r2SCAN molecular dynamics predicts that the recoil ejection of HfCl from the surface of rearranged form of bare monoclinic HfO2(001), then modified (added HCl: 2.8 per nm²) (kick along the outward normal to the group HfCl as a whole, which has 5 Hf-O bonds to the surface and whose Hf lies 2.05 Å below the highest atom, 1.06 nm² cell at 0 K, one trajectory after a recoil of 17.85 eV) has a potential energy gain after 13.3 fs of 1.25 eV, a potential energy gain after 26.8 fs of 2.41 eV, a potential energy gain after 41.8 fs of 4.06 eV, a potential energy gain after 56.8 fs of 6.02 eV, a potential energy gain after 74.8 fs of 7.90 eV and a potential energy gain after 95.8 fs of 9.58 eV.
PBEsol ΔSCF on r2SCAN+rVV10 geometries gives a C atom (in C6H20HfN3O3Zr; bonded to 3 H and N; one of 6 alike) of the adsorbed product of the step Zr-O-H* + Hf(NMe2)4 → Zr-O-Hf(NMe2)3* + HNMe2 (earlier: ZrCl4 binds at O-H and loses Cl as HCl, then H2O replaces the grafted group's Cl with OH, releasing HCl (three times)) on (101) face of alpha-cristobalite SiO<sub>2</sub> carrying 4.9 hydroxyls per square nanometre as single silanols (coverage 0.61 per nm²) (remark: not checked against measurements; the product may have lower forms) a core-level C 1s binding-energy shift relative to C bonded to 3 H and N in gaseous Hf(NMe2)4, a mean over 8 such atoms of -0.19 eV.